DFT results

We ran RPBE//rev-vdW-DF2 on C6* chain scission to CCCCC* and C* over Al-terminated Al3Ti(110) (chain-C6: a chain of bare carbon atoms) (remark: the barrier may be too low, as DFT didn't follow the whole path) and found that its forward activation barrier from the adsorbed reactant is 1.35 eV.